Simulation summary

β-silicon nitride; BLYP; reciprocal of the direction-averaged inverse hole effective mass 1.087 m_0